Simulation summary

According to r2SCAN meta-GGA, Ni$_{5}$Al [Cmmm, #65] (uniaxial [001] strain of -3%) has a DOS near E$_{F}$ (about ±0.2 eV) of 0.765 states/eV per atom, a spin polarisation of the electronic states near the Fermi level of -51.93 %, a largest atomic spin magnetic moment of 0.520 μB, an E(ε) − E(0) of 4.447 meV/atom and a uniaxial stress σ (positive in tension) of -4.110 GPa. At the DFT (PBEsol) level, IrCu$_{3}$ [P6$_{3}$/mmc, #194] shows a DOS near E$_{F}$ (about ±0.2 eV) of 0.945 states/eV per atom. At the OFR2 level, Ti$_{3}$Pd [I4/mmm, #139] (remark: doubtful: the average over energy may be far from the value at the Fermi level itself, and can even change the other way) shows a DOS near E$_{F}$ (about ±0.2 eV) of 1.487 states/eV per atom. According to r2SCAN meta-GGA, LaTi2Zn [P4/mmm] (remark: doubtful) has a DOS near E$_{F}$ (about ±0.2 eV) of 0.791 states/eV per atom and a bare c-axis plasma frequency ω$_{p}$,c of 2.541 eV. At the r2SCAN-L level, V3Mo3Au2 [R32] (on the lattice of V3Mo3Ni2) shows a DOS near E$_{F}$ (about ±0.2 eV) of 1.248 states/eV per atom. At the r2SCAN+D3(BJ) level, GeP [R3m] shows a DOS near E$_{F}$ (about ±0.2 eV) of 0.023 states/eV per atom. At the r2SCAN+SOC level, Y$_{2}$NBi [P4/nmm, #129] (+2% (110) biaxial strain, out-of-plane dimension fixed) shows a DOS near E$_{F}$ (about ±0.2 eV) of 0.066 states/eV per atom, an E(ε) − E(0) of 10.48 meV/atom and a mean in-plane stress (negative in compression) of 3.400 GPa. According to r2SCAN meta-GGA, Nb4CuGa [I422] has a DOS near E$_{F}$ (about ±0.2 eV) of 0.739 states/eV per atom. According to TM, HfZr$_{4}$ [Immm, #71] has a DOS near E$_{F}$ (about ±0.2 eV) of 0.884 states/eV per atom. According to SCAN, TaNb$_{2}$MoP$_{4}$ [P3m1, #156] has a DOS near E$_{F}$ (about ±0.2 eV) of 0.326 states/eV per atom. At the r2SCAN meta-GGA level, W2MoNi [P4/mmm] shows a DOS near E$_{F}$ (about ±0.2 eV) of 0.782 states/eV per atom, a Fermi velocity averaged over the Fermi surface of 5.311 10⁵ m/s, a polarization-averaged intraband plasma energy of 7.037 eV, an ω$_{p}$ (basal plane) of 7.086 eV, a bare c-axis plasma frequency ω$_{p}$,c of 6.938 eV and a ρ × λ (directional average) of 6.271 10⁻¹⁶ Ω m². At the HSE06 hybrid DFT level, AgMgSn [I4mm, #107] (same cell size and shape as AgInSn) shows a DOS near E$_{F}$ (about ±0.2 eV) of 0.378 states/eV per atom. According to r2SCAN meta-GGA, AuPd$_{2}$ [Immm, #71] (same cell size and shape as AuAg$_{2}$) has a DOS near E$_{F}$ (about ±0.2 eV) of 1.557 states/eV per atom and a Fermi velocity averaged over the Fermi surface of 2.440 10⁵ m/s. At the vdW-DF-cx level, Mo$_{2}$Ru$_{4}$AgAl [R-3m, #166] shows a DOS near E$_{F}$ (about ±0.2 eV) of 0.352 states/eV per atom. According to optB86b-vdW, Li$_{4}$In$_{3}$Ga [P4/mmm, #123] (same cell size and shape as Mg$_{4}$In$_{3}$Ga) has a DOS near E$_{F}$ (about ±0.2 eV) of 0.360 states/eV per atom. According to BEEF-vdW, Fe$_{2}$CoGe [P4/mmm, #123] (under biaxial strain of -0.5% in the (100) plane) has a DOS near E$_{F}$ (about ±0.2 eV) of 0.881 states/eV per atom, a Fermi velocity averaged over the Fermi surface of 2.057 10⁵ m/s, a spin polarisation of the electronic states near the Fermi level of -66.06 %, a largest atomic spin magnetic moment of 2.375 μB, an E(ε) − E(0) of 0.221 meV/atom and a mean in-plane stress (negative in compression) of -0.518 GPa.